First-principles data

| crystal | system | theory | remark | magnitude of the difference between its faces' vacuum levels [eV] |
|---|---|---|---|---|
| a free-standing (110) film of 8 cation layers cut from monoclinic (P21/c) Hf0.5Zr0.5O2 | Hf and Zr in alternate planes, with 1 HCl taken up on each face per 38 Å² cell | PBEsol on r²SCAN+rVV10 geometries | not checked against measurements; sensitive to the arrangement of H | 0.12 |